hydroxylated monoclinic HfO2(-111), with 2.3 terminal OH and 2.3 bridging OH per nm², reaction O-H* + Hf(MeCp)2Me(OMe) → O-Hf(MeCp)Me(OMe)* + MeCpH (first ligand exchange), 1.31 nm² cell
functional: RPBE//r2SCAN+rVV10
remark: r2SCAN+rVV10 missed its lab check on barriers; a higher saddle may lie on the way; crowded by its periodic images
activation barrier (from the adsorbed state): 0.79 eV
transition-state energy (relative to the separated reactants): 2.24 eV
reverse barrier (from the adsorbed products): 2.29 eV
overall barrier (largest rise from any state to a later one, desorption included): 2.24 eV

amorphous indium zinc oxide with an atomic In:Zn ratio of 1:2, O atom (bonded to 3 In and 1 Zn at 2.04 to 2.33 Å), defect-free, quenched sample 2
functional: HSE06 on r2SCAN geometries
remark: such values missed their lab check; a learned potential made the glass
quadrupole coupling C_Q of ¹⁷O: -1.05 MHz

AlCl3 on amorphous InGaZnO4 with 6.9 OH/nm², coverage 0.86 per nm², intact
functional: r2SCAN+rVV10
remark: one small patch, and a learned potential made the glass; the surface is metastable, as it has a lower form; a bond of the surface opens
deformation energy of the surface: 1.49 eV
deformation energy of the adsorbate: 1.06 eV
interaction energy of the deformed adsorbate and surface: -5.51 eV
nonlocal dispersion term of the adsorption energy: -0.44 eV
zero-point energy change on adsorption: 0.04 eV
highest harmonic wavenumber of the adsorbate: 795 cm-1

Sb on Se's site in free-standing monolayer 1T-PtSe2
functional: dielectric-dependent range-separated hybrid r2SCAN
highest stable charge: 1 e
lowest stable charge: -1 e

atomic H adsorbed on W(110), with half a layer of O in threefold hollows (2×1), coverage 0.88 per nm²
functional: r2SCAN+rVV10
deformation energy of the surface: 0.04 eV
interaction energy of the deformed adsorbate and surface: -2.92 eV
nonlocal dispersion term of the adsorption energy: -0.05 eV
zero-point energy change on adsorption: 0.17 eV
highest harmonic wavenumber of the adsorbate: 1400 cm-1

a free-standing (001) film of 6 cation layers cut from polar orthorhombic (Pca21) HfO2, polar axis c, 1×2 cell, with 2 × (OH⁻ added on the positive face and H⁺ added on the negative face), doped with 2 Sc for Hf and 1 O vacancy per 52 Å² cell, dopants in the outermost cation layer at the polarization's negative face
functional: r2SCAN+rVV10
remark: not checked against measurements; sensitive to the arrangement of H
change on doping in the vacuum-level step (polarization's positive face minus polarization's negative face): 0.03 eV

an extra Mg atom in amorphous sp²-bonded BN, charge +2, Fermi level at mid-gap, mean over cells' lowest sites
functional: HSE06 on r2SCAN geometries
remark: not checked against measurements; the glass is a bond-switching model; the glass settled further in some cells
solution energy (against a free Mg atom): -1.90 eV

an SnS-type monolayer of SnS, at -2% biaxial strain, in a form with no polar shift, on the polar form's lattice
functional: PBEsol
remark: not checked against measurements; it has no polar well
energy relative to the polar form: 0.00 meV per 4-atom cell

slab model of the orthorhombic Pca21 ZrO2 (111) surface (free-standing, 5 cation layers), polar axis c, 1×2 cell, with 1 × (OH⁻ added on the positive face and H⁺ added on the negative face) per 92 Å² cell
functional: LDA on r2SCAN+rVV10 geometries
remark: not checked against measurements
energy of the crystal that it was cut from relative to the bulk monoclinic (P21/c) phase: 40.1 meV per cation

Au⁻ production from gas-phase AuS by electron attachment with S atom loss
functional: B2GP-PLYP-D3(BJ)//ωB97X-D3(BJ)
remark: not checked against measurements; includes a large, rough spin-orbit shift
thermochemical threshold energy at 0 K: 0.51 eV

gaseous Si(NH2)(NMe2), name: amido(dimethylamido)silicon
functional: B2GP-PLYP-D3(BJ)//ωB97X-D3(BJ)
remark: not checked against measurements
vertical ionization energy: 8.48 eV
adiabatic ionization energy: 7.80 eV

amorphous indium gallium oxide with an atomic In:Ga ratio of 3:1, O atom (neighbours Ga at 1.86 Å (which has 4 O), Ga at 1.92 Å (5 O), In at 2.14 Å (6 O)), defect-free, quenched sample 2, 1 eV broadening, energy scale calibrated to ZnO's measured peak
functional: r2SCAN with half a core hole
remark: not checked against measurements; a learned potential made the glass
peak cross-section of the O K-edge absorption (1st of 5 peaks): 1.02 Mb
peak cross-section of the O K-edge absorption (2nd of 5 peaks): 0.85 Mb
peak cross-section of the O K-edge absorption (3rd of 5 peaks): 0.78 Mb
peak cross-section of the O K-edge absorption (4th of 5 peaks): 0.79 Mb
peak cross-section of the O K-edge absorption (5th of 5 peaks): 0.54 Mb

gaseous AlH2(OiPr), name: dihydrido(isopropoxo)aluminium
functional: r2SCAN-D4//ωB97X-D3(BJ)
remark: not checked against measurements
vertical ionization energy: 9.77 eV
adiabatic ionization energy: 9.13 eV
adiabatic electron affinity: 0.33 eV
anion vertical detachment energy: 1.09 eV

Al3Lu in Pm-3m, no. 221, point defect Cl_i
functional: r2SCAN + defect scattering theory
remark: not checked against measurements; a host atom left its site as it relaxed
residual resistivity in the dilute limit: 33.4 μΩ cm per at.%

the reaction Rh(Me-amd)* → Rh(CH3NC(CH3)NCH2)* + H* on Rh(111), Me-amd: N,N'-dimethylacetamidinate
functional: r2SCAN+rVV10//rev-vdW-DF2
remark: this method puts whole depositions too far uphill; the slab's lower magnetic state isn't used
reaction energy (each species adsorbed separately): -0.45 eV

aqueous [CrO3(OH)]⁻ ion, tetrahedral, singlet
functional: ωB97M-V/SMD//B3LYP-D4 with no outer waters
HOMO energy: -10.378 eV
LUMO energy (may be a diffuse state): -0.309 eV
continuum solvation energy: -266.2 kJ/mol
dipole moment (about the center of mass): 3.33 D